vdW-DF3-opt1 run on ZrWGe (001) surface in Pnma, no. 62, thickness t = 12.4 Å finished: work function = 4.37 eV
HSE06 run on ordered Hf0.5Ti0.5NbO4 in C2, no. 5, neutral vacant O site (next to 2 Nb and 1 Ti), 36-atom supercell (remark: doubtful) finished: net spin moment of the cell = 2 μB
r²SCAN run on majindeite (Mg2Mo3O8) (remark: doubtful: a label or description may not fit the structure that was computed) finished: formation energy = -2.37 eV per atom
r²SCAN run on RbCrCl3 in C2/c, no. 15 (remark: not the ground state) finished: formation energy = -1.78 eV per atom
LDA run on Sn3CuO4 in Amm2, no. 38, two-dimensional (2D) nanosheet, 1 layer thick finished: cleavage energy = 0.42 J/m²
HSE06 run on Ca3Al2As4 in C2/c, no. 15, Sn at the Al position, substitution level 1/8 finished: calculated widest gap near the Fermi level = 1.175 eV, calculated gap between filled and empty levels = 0.000 eV
PBEsol run on CaPtSiGe2 (100) surface in I4mm, no. 107, thickness t = 17.4 Å finished: work function = 4.17 eV
PET-OMat-S (machine-learned potential) run on Au3Ag3Al2 (10-10) surface in P-62m, no. 189, thickness t = 6.3 Å finished: surface energy = 0.93 J/m²
PET-MAD-S 1.6 (machine-learned potential) run on Pt2B in Fddd, no. 70 (remark: without LO-TO splitting) finished: highest zone-center phonon frequency = 527 cm⁻¹
vdW-DF-cx run on La5Ag4Cu (101) surface in P4/mmm, no. 123, thickness t = 14.5 Å (remark: doubtful: it includes the strain energy of another functional's geometry) finished: surface energy = 1.25 J/m²
HSE06 run on Zr6ZnSb2 (10-10) surface in P-62m, no. 189, thickness t = 13.2 Å finished: density of states within about 0.2 eV of the Fermi level = 0.658 states/eV per atom
LDA run on CaNi2Ga2 in I4/mmm, (100) surface, 8.1 Å film finished: density of states within about 0.2 eV of the Fermi level = 0.592 states/eV per atom
LMBJ run on ordered CdSe0.5Te0.5 in I-42d, no. 122, Bi at the Te position, substitution level 1/8 (remark: doubtful) finished: net spin moment of the cell = 1 μB
PBEsol run on Sr5MgIn4, (110) surface slab, thickness ≈ 9 Å, Al substituted for the outermost In finished: work function = 3.17 eV
rev-vdW-DF2 run on ZrRu6P4 in P-6m2, no. 187 finished: density of states within about 0.4 eV of the Fermi level = 0.383 states/eV per atom
r2SCAN+D3(BJ) run on Nb2W2O11 in R-3m finished: mean electron effective mass = 0.71 electron masses
PBEsol+U+SOC run on BaEuCu2Ga4 in Amm2, no. 38 finished: density of states within about 0.4 eV of the Fermi level = 0.452 states/eV per atom, largest spin moment on one atom = 6.716 μB, largest orbital moment on one atom, in size = 0.030 μB
vdW-DF3-opt2 run on YZrBi in I4/mmm, no. 139 finished: density of states within about 0.4 eV of the Fermi level = 0.971 states/eV per atom
r²SCAN run on La2Ir3CuP4 in C222, no. 21, Mn at the Ir position (4-fold site), substitution level 1/9 finished: substitution energy = -0.12 eV
SOGGA run on Ti3W5 in C2/m, neutral W vacancy (next to 2 Ti and 12 W), 24-atom cell finished: density of states within about 0.4 eV of the Fermi level = 1.141 states/eV per atom
r²SCAN run on La3CuO6 (110) surface in P2/m, no. 10, thickness t = 9.5 Å finished: electron affinity = 4.28 eV
HSE03 run on Ti6ZnBi in Pm-3, no. 200, Sb at the Bi position, substitution level 1/4 finished: density of states within about 0.4 eV of the Fermi level = 1.107 states/eV per atom
r²SCAN run on Pt2NiCu3 in C2/m, Fe substituting for Pt, 1 in 12 finished: largest spin moment on one atom = 3.293 μB
BEEF-vdW run on Nb2Pd in I4/mcm, (100) surface, 9.5 Å film finished: density of states within about 0.2 eV of the Fermi level = 1.198 states/eV per atom